DFT results

Crystal, System, Functional, Remark, Zinc-67 quadrupolar coupling C_Q [MHz]
a-InGaZnO4 obtained at a quenching rate of 270 K ps⁻¹, "Zn atom (bonded to 4 O at 1.92 to 1.99 Å), defect-free, quenched sample 7", r2SCAN with semicore states, such values missed their lab check; a learned potential made the glass, 17.3